Simulation summary

[DFT-r2SCAN] FeAlAm3S7 (space group P63): sizes of spin moments (with spin-orbit coupling, Fe) = 3.61 μB, sizes of spin moments (with spin-orbit coupling, Am) = 5.77 μB, net spin moment (with spin-orbit coupling) = 13.54 μB per formula unit
[DFT-r2SCAN] Pd4Pt3In (space group C2/m, #12): states at the Fermi level per eV per atom of its element (Pd 4d) = 0.93, states at the Fermi level per eV per atom of its element (Pt 5d) = 1.44, states at the Fermi level per eV per atom of its element (In 5s) = 0.036, states at the Fermi level per eV per atom of its element (In 5p) = 0.23
[r²SCAN+rVV10] KAg5Cl8 (space group P-1, #2): field gradient Vzz (K) = -1.48 ×10²¹ V/m², field gradient's asymmetry (K) = 0.37, quadrupole coupling size (K) = 2.16 MHz, highest NQR line (K) = 1.11 MHz
[r²SCAN shifted to the HSE06 gap] Sb4O5Br2 (space group P21/c, #14): onset of direct absorption at 1 per μm = 3.77 eV, theoretical onset above band gap = 0.52 eV, onset of direct absorption at 10 per μm = 4.00 eV, direct absorption at 589 nm = 0.00 per μm, efficiency of an ideal solar cell 0.5 μm thick by direct absorption = 0.3 %
[DFT-r2SCAN] Ca2MgIn (space group Fm-3m, #225): mean Bader charge (Ca) = 1.26 e, mean Bader charge (Mg) = -0.35 e, mean Bader charge (In) = -2.18 e
[DFT-r2SCAN] Li4(OH)3Br (space group P21/m, #11): bulk over shear modulus = 2.12, longitudinal sound speed = 4.27 km/s, transverse sound speed = 2.30 km/s, mean sound speed = 2.56 km/s, Debye temperature = 334 K, minimum lattice thermal conductivity = 0.94 W/(m K)
[DFT-r2SCAN] HgPdP2O7 (space group C2/c, #15): mean Bader basin volume (Hg) = 21.1 Å³, mean Bader basin volume (Pd) = 18.3 Å³, mean Bader basin volume (P) = 2.9 Å³, mean Bader basin volume (O) = 15.4 Å³
[DFT-HSE06] RbK2GdCr2O8 (space group C2, #5): theoretical least direct gap = 2.34 eV